Computed values

crystal	symmetry	theory	ionization potential (IP) [eV]
CaLa2S2F4(001) surface	I4/mmm, #139	r2SCAN meta-GGA	6.64
PtSe(101) surface	P42/mmc, #131	r2SCAN+rVV10	5.36